When ordered AlSe0.75S0.25 (P3m1, No. 156) is calculated with PBEsol0, the calculated direct band gap is 3.688 eV.